Simulation summary

| Crystal | Space group | Case | Functional | Result |
|---|---|---|---|---|
| MgZn3O4 | I-42m | -0.5% uniaxial strain along [100] | DFT (PBEsol) | energy relative to the unstrained cell 0.075 meV/atom; uniaxial stress, positive in tension -0.266 GPa |
| AlBAs$_2$ | R3m, No. 160 | +1% equibiaxial strain in (0001) | DFT (LDA) | energy relative to the unstrained cell 2.113 meV/atom; mean in-plane stress, positive in tension 1.904 GPa |